DFT results

GGA-PBEsol run on ordered HfTe0.75Se1.25 (space group No. 6) finished: formation energy = -1.06 eV atom⁻¹
r²SCAN+rVV10 run on Bi2 In1 La1 O6 (space group No. 146) (remark: doubtful: it includes the strain energy of another functional's geometry) finished: formation energy = -2.07 eV atom⁻¹
r2SCAN meta-GGA run on Hf1 Ir5 Sn4 (space group No. 123) finished: formation energy = -0.15 eV atom⁻¹
GGA-PBEsol run on Cr2Ru5Rh5 (space group P4mm), P4mm order with 62% unlike pairs finished: formation energy = 0.04 eV atom⁻¹
r²SCAN+rVV10 run on Al1 Ga1 Ni1 Pt2 Ti1 (space group No. 25), Pmm2-ordered, unlike-pair fraction 50% (remark: doubtful: it includes the strain energy of another functional's geometry) finished: formation energy = -0.70 eV atom⁻¹
GGA-PBEsol run on O1 Sc3 (space group No. 193) finished: formation energy = -1.53 eV atom⁻¹
GGA-PBEsol run on Bi2 S2 Se1 (space group No. 58) finished: formation energy = -0.32 eV atom⁻¹
WC run on Cu2ZnY2S5 (space group Cm) (remark: doubtful: it includes the strain energy of another functional's geometry) finished: formation energy = -1.13 eV atom⁻¹
AM05 run on Sr1 Te4 Y1 Zn2 (space group No. 10) (remark: doubtful: it includes the strain energy of another functional's geometry) finished: formation energy = -0.75 eV atom⁻¹
r2SCAN meta-GGA run on Zr2TiGe2 (space group P4/mbm) finished: formation energy = -0.85 eV atom⁻¹
r²SCAN+rVV10 run on KHCl2 (space group P21/m) finished: formation energy = -1.44 eV atom⁻¹
r2SCAN meta-GGA run on Cd3 Mg1 S6 Zn2 (space group No. 8) finished: formation energy = -0.98 eV atom⁻¹